{"formula": "bare (110)-oriented In0.5Ga0.5As substrate", "case": "etch step *GaBr2 + HBr(g) → *GaBr2-Br + H (on 1 As), where Br is shared with In (HBr splitting its H-Br bond; once the site has reacted with 2 HBr), 1.46 nm² supercell", "xc": "r²SCAN+rVV10", "remark": "the alloy is an ordered stand-in", "product Ga-Br bond length (new bond) [Å]": 2.45}